Calculated properties

gold monosulfide [C2/m, No. 12], no spin by r²SCAN+rVV10 -> enthalpy of formation -0.09 eV per atom
Ti2AuZnSb3 [Cm] by DFT-r2SCAN -> enthalpy of formation -0.36 eV per atom
tantalum dinitride [C2/m, No. 12] by DFT-r2SCAN -> enthalpy of formation -1.05 eV per atom
NaLuGe [P6_3/mmc, No. 194] by DFT-r2SCAN -> enthalpy of formation -0.54 eV per atom
BaFeZnP2 [P4/nmm, No. 129] by DFT-r2SCAN -> enthalpy of formation -0.82 eV per atom
Pt2WO5 [P1, No. 1] by DFT-r2SCAN -> enthalpy of formation -1.30 eV per atom
Lu2TiO5 [I-4] by r²SCAN+U -> enthalpy of formation -3.74 eV per atom
ScMgPS [Pnma, No. 62] by r²SCAN+rVV10 -> enthalpy of formation -1.58 eV per atom